Calculated properties

1. Ta2Si [I4/mcm], interstitial Si, in an open site, not as a dumbbell, lowest such form found: RPBE + dilute-defect thermodynamics with r2SCAN vibrations (remark: not checked against measurements) log10 of the equilibrium defect concentration per lattice site at 400 °C in the stoichiometric crystal -35.7, log10 of the equilibrium defect concentration per lattice site at 400 °C with 0.2 at.% excess Si -26.4, log10 of the equilibrium defect concentration per lattice site at 400 °C with 0.2 at.% excess Ta -49.0
2. nickel monoaluminide (NiAl) [Pm-3m], Al self-interstitial, Al-Al dumbbell on the Al site, approximately along ⟨01-1⟩: RPBE + dilute-defect thermodynamics with r2SCAN vibrations (remark: not checked against measurements) log10 of the equilibrium defect concentration per lattice site at 400 °C in the stoichiometric crystal -34.0, log10 of the equilibrium defect concentration per lattice site at 400 °C with 0.2 at.% excess Al -31.5, log10 of the equilibrium defect concentration per lattice site at 400 °C with 0.2 at.% excess Ni -35.3